Within HSE06@PBE, Zn3SSeTe (Cm) is found to have a calculated direct band gap of 1.833 eV.